Calculated properties

Task: estimate the TASK result for N-for-O substitution near the interface of a-SiO$_2$ capping a-InGaZnO$_4$ (model 2) (in the amorphous InGaZnO$_4$, 3.5 Å away from interface 1) (remark: one site in one model; the same calculation in HSE06 missed its lab check).
Answer: transition level above valence band of amorphous InGaZnO4 (+1/-1) 0.15 eV

Q: What does HISS give for an O vacancy with added SH near the a-Al$_2$O$_3$/a-InGaZnO$_4$ interface (in the amorphous Al$_2$O$_3$, 0.6 Å away from interface 1) (remark: one site in one model; the passivant doesn't stay bonded at the defect; includes a wider rearrangement of the stack; an unsure charge correction; the same calculation in HSE06 missed its lab check)?
A: The transition level above valence band of amorphous InGaZnO4 (+4/+3) is 1.77 eV.